Cu3Au-type Mn3Sb
functional: r²SCAN
bulk modulus: 71 GPa

MgTeO4 in P2/c, (1 1 0) slab
functional: r²SCAN
surface energy: 1.23 J/m²

w-aluminum nitride
functional: diffusion Monte Carlo on cohesion (with LDA's fixed nodes)
cohesive energy by diffusion Monte Carlo: 5.80 eV per atom
experiment: cohesive energy 5.81 eV per atom (wurtzite)

CuGaSeS in I212121
functional: AFQMC on cohesion (with the RPA's size correction)
cohesive energy by AFQMC: 3.741 eV per atom
share of the cohesive energy that comes from correlation: 45 %